Relaxed structures from a DFT study of an O vacancy near the interface of orthorhombic HfO2(100) on amorphous SiO2

They can include metastable forms and reference structures, such as a clean host or a free molecule. Learned potentials proposed many of the starting structures, and made any amorphous part.

A periodic cell (Hf50O173Si37, charge -2), relaxed in r2SCAN:
260
Lattice="11.2608 0 0 0.0512 11.2991 0 0 0 25.829" pbc="T T T"
O 9.636 7.994 0.015
O 11.182 10.247 0.021
O 6.704 1.094 0.09
O 2.862 6.052 0.09
O 9.264 1.873 0.196
O 4.903 7.69 0.209
O 0.339 6.783 0.309
O 7.225 8.855 0.301
O 4.862 4.162 0.4
O 2.473 10.969 0.356
Hf 2.423 1.869 0.908
Hf 9.077 4.107 0.916
Hf 1.093 4.985 0.965
Hf 3.542 9.337 1.111
Hf 4.604 5.905 1.239
Hf 11.262 8.596 1.174
Hf 6.819 10.729 1.237
Hf 5.888 2.8 1.316
Hf 10.427 0.628 1.409
Hf 8.201 7.383 1.414
O 8.767 10.703 1.725
O 4.242 1.59 1.75
O 10.87 3.673 1.812
O 6.543 6.189 1.851
O 1.857 8.426 1.892
O 0.964 1.086 2.432
O 7.685 3.314 2.377
O 2.026 3.39 2.411
O 5.354 10.045 2.393
O 9.92 7.896 2.55
O 3.211 5.559 2.604
O 8.861 5.584 2.56
O 4.158 7.881 2.648
O 6.483 1.023 2.687
O 11.004 10.2 2.66
O 0.729 6.091 2.932
O 5.309 3.966 3.016
O 7.512 8.591 3.021
O 3.039 10.657 2.99
O 9.774 1.619 3.085
Hf 4.627 0.506 3.593
Hf 0.284 2.828 3.593
Hf 7.041 5.085 3.624
Hf 2.431 7.289 3.614
Hf 9.267 9.644 3.716
Hf 7.937 1.8 4.003
Hf 3.437 4.047 3.983
Hf 10.274 6.267 4.013
Hf 5.656 8.542 3.963
Hf 1.28 10.829 3.969
O 3.489 1.945 4.42
O 10.311 4.202 4.495
O 5.811 6.474 4.458
O 1.264 8.736 4.491
O 8.077 11.039 4.496
O 0.522 1.274 5.006
O 7.292 3.542 5.024
O 9.547 8.062 5.048
O 5.057 10.299 4.996
O 2.758 5.785 5.075
O 1.683 3.524 5.173
O 8.453 5.789 5.195
O 3.943 8.027 5.246
O 10.701 10.322 5.249
O 6.161 1.272 5.259
O 9.143 1.988 5.742
O 4.664 4.22 5.686
O 0.192 6.491 5.709
O 6.933 8.763 5.686
O 2.472 11.017 5.703
Hf 2.314 1.784 6.257
Hf 9.093 4.05 6.284
Hf 4.575 6.293 6.268
Hf 0.09 8.58 6.27
Hf 6.844 10.838 6.261
Hf 10.35 0.612 6.621
Hf 5.85 2.846 6.637
Hf 1.376 5.087 6.636
Hf 8.105 7.373 6.601
Hf 3.646 9.614 6.611
O 4.142 1.664 7.131
O 10.923 3.916 7.143
O 6.417 6.17 7.091
O 1.923 8.487 7.13
O 8.671 10.73 7.13
O 0.878 1.095 7.588
O 3.155 5.618 7.644
O 9.892 7.892 7.632
O 5.415 10.165 7.607
O 7.641 3.384 7.674
O 2.027 3.34 7.84
O 8.76 5.633 7.824
O 4.282 7.905 7.848
O 11.027 10.144 7.824
O 6.545 1.119 7.896
O 0.785 6.19 8.337
O 7.518 8.488 8.337
O 9.774 1.677 8.409
O 5.253 3.893 8.354
O 3.089 10.707 8.386
Hf 4.774 0.6 8.917
Hf 0.253 2.84 8.947
Hf 6.936 5.135 8.897
Hf 2.533 7.338 8.883
Hf 9.203 9.669 8.871
Hf 10.207 6.331 9.201
Hf 1.254 10.71 9.179
Hf 7.949 1.871 9.32
Hf 5.698 8.615 9.29
Hf 3.403 3.965 9.357
O 5.712 6.524 9.665
O 1.219 8.661 9.671
O 10.262 4.263 9.758
O 3.523 1.855 9.914
O 8.204 11.156 9.886
O 0.601 1.129 10.112
O 2.779 5.774 10.203
O 9.574 8.101 10.229
O 5.198 10.393 10.183
O 7.358 3.646 10.358
O 8.392 5.912 10.403
O 10.661 10.288 10.367
O 6.187 1.403 10.547
O 1.635 3.43 10.493
O 3.887 8.11 10.555
O 4.764 4.185 10.907
O 11.216 6.474 11.05
O 6.965 8.858 10.969
O 9.176 2.159 11.152
O 2.241 10.685 11.219
Hf 4.458 6.248 11.411
Hf 0.103 8.559 11.412
Hf 2.171 1.552 11.465
Hf 9.092 4.246 11.492
Hf 6.706 10.886 11.628
Hf 10.044 0.394 11.703
Hf 8.194 7.484 11.853
Hf 6.01 3.007 12.063
O 6.37 6.254 12.148
Hf 1.306 5.578 12.321
O 1.779 7.807 12.281
Hf 3.301 9.251 12.409
O 10.908 4.126 12.494
O 8.481 10.972 12.492
O 0.338 1.543 12.627
O 3.242 5.299 12.727
O 3.497 1.179 12.868
O 9.864 8.143 12.877
O 8.799 5.777 13.014
O 11.028 10.243 12.952
O 5.012 10.37 13.015
O 6.123 1.185 13.054
O 1.9 3.459 13.231
O 7.602 3.727 13.188
O 4.564 7.594 13.177
Si 0.342 2.965 13.396
O 4.795 3.505 13.515
O 7.215 8.18 13.538
Si 6.064 7.087 13.577
Si 4.742 0.576 13.709
Si 10.3 9.236 14.023
Si 3.366 4.002 14.097
Si 7.866 5.067 14.171
O 0.991 5.888 14.246
O 2.634 9.597 14.236
O 6.498 5.886 14.607
O 10.868 2.868 14.772
O 0.247 8.651 14.905
O 3.383 5.269 15.145
O 9.122 9.567 15.072
O 4.616 0.822 15.301
O 3.018 2.823 15.271
Si 1.755 8.951 15.427
O 8.698 4.937 15.548
Si 1.999 5.99 15.533
O 2.321 7.524 15.933
O 0.009 0.582 16.026
O 8.931 1.685 16.055
Si 10.479 2.005 16.099
Si 4.123 2.127 16.205
O 5.25 3.274 16.496
O 9.418 7.335 16.477
Si 9.101 8.931 16.585
O 1.601 9.927 16.721
O 1.404 5.168 16.799
Si 9.437 5.725 16.801
Si 7.7 1.391 17.195
Si 0.282 10.76 17.169
O 11.066 2.961 17.264
O 7.648 9.129 17.312
O 10.283 9.727 17.381
Si 0.071 4.549 17.481
O 3.534 1.714 17.698
O 7.613 3.051 17.692
Si 6.137 3.628 17.81
O 6.176 5.234 18.162
O 8.739 5.545 18.249
O 0.43 0.296 18.543
O 8.705 0.846 18.491
Si 6.993 8.939 18.799
O 5.415 2.904 19.079
O 0.306 4.585 19.105
Si 7.39 5.865 19.05
O 5.368 8.928 19.067
Si 4.104 1.991 19.202
O 7.405 7.456 19.275
O 1.028 7.028 19.607
O 7.55 10.094 19.774
Si 8.486 0.083 19.861
O 4.471 0.59 19.925
O 0.993 9.641 19.994
Si 0.221 11.035 20.03
Si 0.934 5.526 20.221
O 3.177 2.749 20.336
O 3.13 8.331 20.444
O 9.946 10.796 20.398
O 7.412 5.185 20.514
Si 1.53 8.258 20.526
Si 4.688 8.687 20.528
O 2.418 5.15 20.744
O 7.951 1.085 21.021
O 4.922 4.579 21.149
O 0.78 0.702 21.159
Si 3.424 4.036 21.315
O 5.389 7.47 21.336
Si 4.552 0.211 21.497
O 4.905 9.937 21.53
O 0.055 5.579 21.595
Si 6.435 4.689 21.688
O 0.882 8.034 22.007
O 3.165 0.509 22.235
Si 7.15 1.692 22.249
O 6.996 3.285 22.219
O 5.686 1.018 22.317
Si 1.613 0.775 22.517
Si 0.36 6.679 22.75
O 3.26 3.814 22.937
O 6.393 5.74 22.935
Si 5.471 7.069 22.894
O 1.347 2.222 23.184
O 7.986 1.427 23.64
O 4.025 6.852 23.571
O 1.224 10.949 23.621
O 10.293 6.785 23.659
O 6.197 8.259 23.75
O 1.565 6.318 23.758
Si 2.508 2.944 24.086
Si 2.763 7.035 24.601
O 3.348 1.836 24.897
Si 7.887 1.927 25.153
Si 10.134 6.446 25.246
O 2.583 8.543 25.16
Si 5.863 8.715 25.241
Si 1.16 11.095 25.21
O 1.88 3.627 25.478
O 10.64 4.801 25.492
O 7.424 3.428 25.562
O 5.194 10.141 25.616
O 0.601 1.262 25.744
O 8.594 5.894 25.799

A periodic cell (Hf50O173Si37, charge -1, net moment 1 μB), relaxed in r2SCAN:
260
Lattice="11.2608 0 0 0.0512 11.2991 0 0 0 25.829" pbc="T T T"
O 9.637 7.996 0.021
O 11.176 10.243 0.034
O 6.703 1.078 0.115
O 2.854 6.042 0.149
O 9.266 1.865 0.204
O 4.905 7.672 0.207
O 0.331 6.776 0.33
O 7.219 8.844 0.268
O 4.857 4.15 0.42
O 2.468 10.958 0.371
Hf 2.423 1.864 0.92
Hf 9.073 4.109 0.923
Hf 1.079 4.972 0.97
Hf 3.542 9.332 1.129
Hf 11.263 8.593 1.187
Hf 5.886 2.79 1.34
Hf 4.613 5.896 1.262
Hf 6.821 10.704 1.252
Hf 10.427 0.624 1.422
Hf 8.199 7.384 1.412
O 8.77 10.694 1.734
O 4.239 1.58 1.761
O 10.864 3.662 1.817
O 6.551 6.181 1.861
O 1.856 8.419 1.909
O 0.97 1.082 2.441
O 7.693 3.306 2.39
O 2.027 3.393 2.418
O 5.35 10.038 2.406
O 8.868 5.581 2.559
O 9.918 7.891 2.557
O 6.484 1.011 2.704
O 3.244 5.555 2.65
O 4.162 7.876 2.653
O 11.007 10.195 2.672
O 0.74 6.079 2.942
O 5.319 3.95 3.037
O 7.507 8.603 3.008
O 3.041 10.648 3.001
O 9.778 1.61 3.099
Hf 4.628 0.496 3.603
Hf 0.288 2.823 3.6
Hf 7.049 5.076 3.633
Hf 2.438 7.279 3.624
Hf 9.269 9.639 3.723
Hf 7.94 1.792 4.013
Hf 3.443 4.038 4.005
Hf 10.281 6.26 4.016
Hf 5.658 8.535 3.971
Hf 1.282 10.823 3.978
O 3.493 1.935 4.435
O 10.314 4.195 4.501
O 5.819 6.468 4.47
O 1.268 8.728 4.503
O 8.083 11.032 4.512
O 0.527 1.268 5.015
O 7.297 3.535 5.037
O 5.062 10.291 5.009
O 2.759 5.78 5.104
O 9.552 8.056 5.054
O 1.688 3.516 5.19
O 8.458 5.783 5.198
O 6.167 1.264 5.277
O 3.947 8.019 5.251
O 10.703 10.316 5.258
O 4.671 4.214 5.704
O 0.192 6.48 5.721
O 6.941 8.757 5.691
O 2.475 11.01 5.714
O 9.148 1.982 5.753
Hf 2.319 1.774 6.267
Hf 9.099 4.043 6.286
Hf 4.58 6.287 6.276
Hf 0.099 8.572 6.273
Hf 6.851 10.829 6.272
Hf 10.356 0.605 6.623
Hf 5.857 2.837 6.646
Hf 1.383 5.081 6.648
Hf 8.113 7.367 6.602
Hf 3.653 9.608 6.615
O 4.145 1.661 7.148
O 6.425 6.166 7.101
O 1.933 8.473 7.136
O 10.929 3.907 7.151
O 8.674 10.732 7.152
O 0.879 1.09 7.597
O 9.899 7.886 7.641
O 5.421 10.158 7.622
O 7.647 3.376 7.685
O 3.168 5.605 7.672
O 8.77 5.625 7.825
O 4.292 7.897 7.85
O 11.035 10.136 7.827
O 6.546 1.109 7.919
O 2.032 3.333 7.865
O 0.794 6.182 8.35
O 7.531 8.483 8.345
O 9.782 1.676 8.422
O 5.261 3.887 8.367
O 3.096 10.704 8.391
Hf 4.768 0.595 8.928
Hf 0.253 2.839 8.948
Hf 6.944 5.131 8.897
Hf 2.54 7.335 8.884
Hf 9.222 9.659 8.876
Hf 10.209 6.333 9.196
Hf 1.258 10.715 9.182
Hf 7.956 1.864 9.323
Hf 5.707 8.61 9.287
Hf 3.419 3.969 9.358
O 5.715 6.515 9.676
O 1.229 8.657 9.67
O 10.269 4.259 9.767
O 3.516 1.867 9.93
O 8.241 11.153 9.924
O 0.62 1.145 10.12
O 2.773 5.773 10.238
O 9.589 8.094 10.241
O 5.197 10.384 10.199
O 7.368 3.64 10.364
O 8.398 5.91 10.398
O 10.685 10.276 10.372
O 1.627 3.479 10.537
O 3.907 8.1 10.542
O 6.194 1.393 10.563
O 4.788 4.177 10.915
O 11.232 6.457 11.049
O 6.974 8.849 10.975
O 9.169 2.149 11.165
O 2.252 10.691 11.194
Hf 4.48 6.243 11.421
Hf 0.135 8.538 11.424
Hf 2.17 1.561 11.48
Hf 9.097 4.237 11.481
Hf 6.723 10.869 11.634
Hf 10.022 0.369 11.694
Hf 8.212 7.481 11.852
Hf 6.032 2.987 12.057
Hf 1.343 5.455 12.189
O 6.393 6.236 12.159
O 1.824 7.816 12.255
Hf 3.325 9.268 12.334
O 10.897 4.086 12.512
O 8.484 10.953 12.535
O 0.309 1.503 12.641
O 3.271 5.229 12.716
O 3.494 1.117 12.872
O 9.88 8.126 12.897
O 8.82 5.769 12.994
O 11.038 10.232 12.955
O 5.054 10.341 13.017
O 6.14 1.166 13.071
O 1.906 3.375 13.173
O 7.617 3.714 13.217
O 4.58 7.57 13.174
Si 0.336 2.925 13.394
O 4.791 3.412 13.516
O 7.235 8.169 13.55
Si 6.082 7.078 13.581
Si 4.754 0.543 13.698
Si 3.364 3.954 14.044
Si 10.33 9.222 14.027
Si 7.894 5.076 14.156
O 1.052 5.807 14.151
O 2.652 9.66 14.155
O 6.527 5.879 14.62
O 10.9 2.831 14.806
O 0.293 8.646 14.906
O 3.426 5.182 15.128
O 9.179 9.573 15.116
O 2.934 2.767 15.232
O 4.628 0.795 15.306
Si 1.839 8.926 15.327
Si 2.061 5.977 15.419
O 8.77 4.98 15.521
O 2.462 7.505 15.738
O 0.347 0.61 16.069
Si 10.793 1.997 16.184
Si 4.037 2.088 16.16
O 9.279 1.521 16.416
O 5.178 3.234 16.422
O 9.504 7.377 16.571
Si 9.214 8.979 16.644
O 1.767 9.811 16.694
O 1.451 5.297 16.765
Si 9.485 5.748 16.792
Si 7.812 1.558 17.067
Si 0.529 10.716 17.168
O 0.042 3.023 17.306
O 7.783 9.21 17.43
O 10.418 9.827 17.369
O 7.534 3.117 17.453
Si 0.169 4.647 17.481
O 3.523 1.679 17.68
Si 6.036 3.673 17.708
O 6.132 5.249 18.082
O 8.708 5.498 18.19
O 7.735 0.715 18.445
O 0.81 0.179 18.56
Si 7.06 8.931 18.882
O 5.43 2.885 18.984
Si 7.365 5.829 18.989
O 0.373 4.737 19.098
O 5.434 9.072 19.114
Si 4.093 2 19.179
O 7.34 7.402 19.258
O 1.202 7.14 19.655
Si 8.251 0.137 19.849
O 9.837 0.146 19.897
O 4.511 0.643 19.948
O 7.746 9.922 19.97
Si 0.18 11.126 19.978
Si 1.023 5.637 20.239
O 0.433 9.563 20.197
O 3.165 2.781 20.282
O 7.397 5.106 20.423
O 3.014 8.909 20.373
Si 4.629 8.895 20.533
Si 1.48 8.425 20.593
O 2.478 5.187 20.77
O 7.773 1.073 21.061
O 4.951 4.503 21.137
O 0.714 0.684 21.194
Si 3.434 4.025 21.32
O 5.096 7.551 21.309
Si 4.545 0.31 21.541
O 0.096 5.676 21.575
O 5.038 10.067 21.577
Si 6.453 4.712 21.663
O 1.065 8.042 22.12
O 3.108 0.508 22.194
Si 7.087 1.767 22.322
O 7.075 3.367 22.28
O 5.569 1.225 22.393
Si 1.57 0.774 22.539
O 6.396 5.87 22.795
Si 0.417 6.7 22.794
Si 5.377 7.127 22.849
O 3.259 3.775 22.927
O 1.317 2.227 23.19
O 4.007 6.783 23.611
O 1.21 10.943 23.639
O 7.952 1.423 23.663
O 10.325 6.812 23.667
O 6.104 8.314 23.704
O 1.565 6.245 23.824
Si 2.493 2.93 24.092
Si 2.757 7.004 24.648
O 3.325 1.809 24.89
Si 7.88 1.917 25.185
O 2.577 8.522 25.173
Si 5.84 8.715 25.231
Si 1.156 11.091 25.23
Si 10.136 6.45 25.251
O 1.883 3.621 25.482
O 10.635 4.798 25.492
O 7.415 3.42 25.58
O 5.177 10.136 25.637
O 0.599 1.26 25.756
O 8.592 5.895 25.793

A periodic cell (Hf50O173Si37, charge -1, net moment 1 μB), relaxed in r2SCAN:
260
Lattice="11.2608 0 0 0.0512 11.2991 0 0 0 25.829" pbc="T T T"
O 9.638 7.993 0.02
O 11.183 10.244 0.025
O 6.701 1.093 0.099
O 2.865 6.052 0.08
O 9.266 1.868 0.193
O 4.907 7.684 0.203
O 0.346 6.787 0.302
O 7.229 8.856 0.301
O 4.862 4.161 0.399
O 2.476 10.971 0.356
Hf 2.421 1.87 0.911
Hf 9.078 4.109 0.918
Hf 1.095 4.991 0.973
Hf 3.545 9.341 1.114
Hf 4.604 5.904 1.24
Hf 11.263 8.594 1.18
Hf 6.821 10.726 1.244
Hf 5.885 2.801 1.322
Hf 10.427 0.627 1.413
Hf 8.201 7.383 1.418
O 8.768 10.704 1.732
O 4.239 1.591 1.751
O 10.872 3.677 1.813
O 6.541 6.191 1.854
O 1.861 8.426 1.89
O 0.965 1.086 2.431
O 7.684 3.315 2.378
O 2.026 3.388 2.414
O 5.351 10.044 2.393
O 3.202 5.558 2.598
O 8.861 5.585 2.562
O 4.161 7.878 2.648
O 9.919 7.896 2.554
O 6.481 1.022 2.694
O 11.006 10.2 2.664
O 0.728 6.097 2.931
O 5.306 3.972 3.017
O 7.511 8.598 3.021
O 3.039 10.658 2.991
O 9.775 1.623 3.086
Hf 4.625 0.505 3.595
Hf 0.283 2.829 3.594
Hf 7.041 5.085 3.625
Hf 2.433 7.29 3.613
Hf 9.267 9.645 3.719
Hf 7.937 1.802 4.006
Hf 3.436 4.049 3.983
Hf 10.274 6.268 4.015
Hf 5.657 8.542 3.964
Hf 1.281 10.831 3.97
O 3.493 1.948 4.424
O 10.313 4.204 4.497
O 5.812 6.475 4.464
O 1.267 8.736 4.493
O 8.082 11.042 4.503
O 0.525 1.274 5.007
O 7.293 3.543 5.027
O 5.061 10.3 4.998
O 2.761 5.786 5.078
O 9.549 8.063 5.052
O 1.684 3.526 5.177
O 8.453 5.791 5.197
O 3.944 8.028 5.25
O 6.165 1.274 5.268
O 10.703 10.323 5.252
O 9.146 1.992 5.745
O 4.665 4.222 5.691
O 0.194 6.492 5.712
O 6.936 8.765 5.689
O 2.476 11.02 5.705
Hf 2.317 1.785 6.257
Hf 9.096 4.051 6.282
Hf 4.577 6.293 6.268
Hf 0.094 8.581 6.269
Hf 6.847 10.839 6.262
Hf 10.353 0.614 6.618
Hf 5.851 2.849 6.638
Hf 1.379 5.088 6.637
Hf 8.108 7.376 6.6
Hf 3.65 9.616 6.61
O 4.145 1.667 7.137
O 10.927 3.919 7.146
O 6.418 6.176 7.097
O 1.926 8.491 7.136
O 8.672 10.738 7.141
O 0.878 1.098 7.588
O 9.894 7.896 7.637
O 5.418 10.167 7.611
O 7.642 3.387 7.678
O 3.159 5.619 7.655
O 2.033 3.341 7.846
O 8.763 5.636 7.825
O 11.03 10.145 7.824
O 6.548 1.12 7.909
O 4.285 7.909 7.855
O 0.789 6.193 8.341
O 7.523 8.494 8.344
O 9.778 1.681 8.415
O 5.255 3.897 8.362
O 3.095 10.713 8.39
Hf 4.774 0.602 8.916
Hf 0.256 2.842 8.943
Hf 6.938 5.139 8.893
Hf 2.535 7.34 8.882
Hf 9.21 9.672 8.87
Hf 10.208 6.338 9.194
Hf 1.256 10.712 9.171
Hf 7.953 1.877 9.318
Hf 5.701 8.622 9.287
Hf 3.405 3.974 9.358
O 5.715 6.529 9.674
O 1.227 8.663 9.676
O 10.266 4.269 9.758
O 3.535 1.864 9.927
O 8.23 11.166 9.914
O 0.616 1.131 10.11
O 2.775 5.782 10.227
O 9.579 8.105 10.235
O 5.208 10.399 10.187
O 7.362 3.652 10.362
O 8.395 5.919 10.403
O 10.673 10.287 10.368
O 1.635 3.439 10.498
O 6.198 1.407 10.561
O 3.895 8.117 10.565
O 4.77 4.19 10.916
O 11.222 6.479 11.046
O 6.971 8.864 10.978
O 9.181 2.17 11.156
O 2.251 10.685 11.222
Hf 4.474 6.258 11.412
Hf 0.11 8.56 11.41
Hf 2.179 1.55 11.459
Hf 9.099 4.252 11.48
Hf 6.717 10.887 11.631
Hf 10.031 0.394 11.689
Hf 8.201 7.489 11.851
Hf 6.018 3.008 12.053
O 6.383 6.255 12.16
Hf 1.327 5.575 12.281
O 1.786 7.807 12.286
Hf 3.304 9.256 12.399
O 10.917 4.14 12.487
O 8.482 10.985 12.52
O 0.33 1.544 12.62
O 3.265 5.297 12.739
O 3.48 1.164 12.893
O 9.869 8.146 12.885
O 8.812 5.78 13.015
O 11.03 10.253 12.957
O 5.018 10.366 13.024
O 6.123 1.186 13.067
O 1.919 3.449 13.197
O 7.607 3.725 13.197
O 4.573 7.596 13.184
Si 0.36 2.974 13.36
O 4.803 3.484 13.526
Si 6.074 7.094 13.583
O 7.226 8.184 13.55
Si 4.741 0.571 13.704
Si 10.302 9.245 14.019
Si 3.375 4.018 14.065
Si 7.871 5.073 14.158
O 1.016 5.87 14.227
O 2.632 9.607 14.237
O 6.511 5.892 14.618
O 10.917 2.886 14.763
O 0.238 8.666 14.928
O 9.121 9.582 15.077
O 3.404 5.254 15.155
O 4.635 0.818 15.315
O 2.989 2.829 15.256
Si 1.762 8.947 15.419
O 8.707 4.925 15.544
Si 2.017 5.987 15.511
O 2.332 7.521 15.915
O 0.077 0.581 16.022
O 9.031 1.684 16.084
Si 10.608 2.019 16.079
Si 4.072 2.118 16.179
O 5.267 3.204 16.48
O 9.376 7.346 16.516
Si 9.098 8.948 16.585
O 1.62 9.905 16.74
O 1.417 5.18 16.792
Si 9.433 5.727 16.791
Si 7.921 1.533 17.247
Si 0.311 10.746 17.173
O 11.087 2.979 17.274
O 7.648 9.206 17.326
O 10.279 9.754 17.377
Si 0.089 4.583 17.482
O 3.504 1.714 17.684
O 7.569 3.055 17.697
Si 6.066 3.635 17.81
O 6.145 5.22 18.157
O 8.711 5.473 18.221
O 0.407 0.312 18.54
O 8.587 0.769 18.515
Si 6.982 8.918 18.797
Si 7.384 5.842 19.036
O 5.407 2.846 19.058
O 0.301 4.606 19.105
O 5.363 8.911 19.061
Si 4.056 1.977 19.2
O 7.422 7.434 19.214
O 1.029 7.042 19.602
O 7.528 10.045 19.821
Si 8.455 0.02 19.933
O 4.436 0.574 19.905
O 1.017 9.656 19.974
Si 0.23 11.038 20.03
Si 0.934 5.543 20.226
O 3.154 2.757 20.322
O 9.946 10.774 20.372
O 7.397 5.175 20.497
Si 1.528 8.267 20.529
O 3.13 8.326 20.458
Si 4.686 8.679 20.534
O 2.421 5.158 20.733
O 7.947 1.068 21.039
O 4.922 4.55 21.128
O 0.748 0.71 21.168
Si 3.413 4.039 21.317
O 5.406 7.469 21.33
Si 4.528 0.207 21.488
O 4.912 9.941 21.517
O 0.055 5.595 21.593
Si 6.427 4.683 21.686
O 0.855 8.056 21.997
O 3.139 0.501 22.211
O 7.01 3.283 22.201
O 5.662 1.036 22.285
Si 7.133 1.692 22.267
Si 1.594 0.78 22.527
Si 0.353 6.696 22.753
O 3.253 3.815 22.931
O 6.386 5.734 22.925
Si 5.474 7.073 22.897
O 1.34 2.233 23.178
O 7.962 1.416 23.648
O 4.025 6.857 23.558
O 1.213 10.952 23.624
O 1.57 6.34 23.742
O 10.287 6.79 23.66
O 6.204 8.259 23.748
Si 2.501 2.947 24.09
Si 2.767 7.044 24.599
O 3.34 1.832 24.887
Si 7.883 1.924 25.166
Si 10.134 6.448 25.25
O 2.592 8.552 25.155
Si 5.867 8.715 25.243
Si 1.159 11.094 25.217
O 1.879 3.63 25.48
O 10.641 4.805 25.494
O 7.424 3.428 25.561
O 5.197 10.14 25.615
O 0.601 1.262 25.744
O 8.593 5.894 25.8
